Q: What does GW (G₀W₀@PBE) give for zinc-blende AlAs [F-43m] (-0.75% uniaxial strain along [111])?
A: The calculated min. direct gap is 2.935 eV.
As measured, unstrained AlAs (F-43m) has a smallest direct gap of 3.13 eV (Gamma-Gamma).

Q: What does rev-vdW-DF2 give for MgCdGe2O4 [P4mm, #99]?
A: The calculated min. direct gap is 0.804 eV.

Q: What does DFT-LDA give for Ga4TeSe3 [P-3m1, #164] (+2.25% shear strain between [11-20] and [0001])?
A: The calculated min. direct gap is 0.459 eV.

Q: What does GLLB-SC give for the magnesium zinc sulfide MgZnS2 [R3m, #160]?
A: The calculated min. direct gap is 4.248 eV.

Q: What does HSE give for a sheet of ScSbSe2Te?
A: The calculated min. direct gap is 1.817 eV.

Q: What does HSE06@PBE give for Al2Ga2P3As [Pm, #6] (-0.8% uniaxial strain along [100])?
A: The calculated min. direct gap is 2.111 eV.

Q: What does mBJ give for Pb2ZrTiO6 (PZT 50/50) [P4/mmm, #123] (at 6 GPa)?
A: The calculated min. direct gap is 2.401 eV.

Q: What does HSE06@PBE give for CsCl-type TlI [Pm-3m]?
A: The calculated min. direct gap is 2.353 eV.
Experiment gives TlI (Cmcm) a band gap of 2.8 eV.

Q: What does r²SCAN+D3(BJ) give for In4SeS3 [P-3m1, #164] (+1% biaxial strain in the (0001) plane)?
A: The calculated min. direct gap is 0.980 eV.

Q: What does GGA-PBEsol give for Ag2GeO2 [C2/c, #15] (+3% uniaxial strain along [001])?
A: The calculated min. direct gap is 1.567 eV.

Task: estimate the DFT-LDA result for SnGe4Si7 [Cm, #8] (+0.75% uniaxial strain along [010]).
Answer: calculated min. direct gap 0.408 eV

Q: What does HSE give for WMoSTe3 [P3m1, #156] (+1.2% biaxial strain in the (0001) plane) (remark: doubtful: the step to a band edge, which was taken from another method's bands, may not hold here)?
A: The calculated min. direct gap is 0.675 eV.

Q: What does revPBE give for SnWO5 [Pmm2]?
A: The calculated min. direct gap is 0.762 eV.

Task: estimate the r²SCAN result for Cs4As3Cl3 [Cm, #8].
Answer: calculated min. direct gap 0.567 eV

Q: What does HSE give for the tin platinum sulfide SnPtS4 [P2/m, #10]?
A: The calculated min. direct gap is 1.691 eV.

Task: estimate the PBE0@PBE result for the indium aluminum arsenide In2Al3As5 [C2, #5].
Answer: calculated min. direct gap 2.380 eV